Computed values

At the r2SCAN+D3(BJ) level, arsenic replacing antimony (site 1 of 3) in ordered InP0.625Sb0.375 in #6 (1 of 6 replaced) shows a substitutional energy of -0.58 eV.
At the AM05 level, Au substituting for Cu (next to 4 Cr and 8 Pt) in CrPt4Cu3 in C2/m (1 in 12) (remark: doubtful: it includes the strain energy of another functional's geometry) shows a substitutional energy of 0.71 eV.
According to WC, Mg substituting for Ge in alpha-GeTe in R3m (1 in 16) (remark: doubtful: it includes the strain energy of another functional's geometry) has a substitutional energy of -1.34 eV.
According to GGA-PBEsol, niobium replacing titanium in A15 IrTi3 (1 of 24 replaced) has a substitutional energy of 0.07 eV.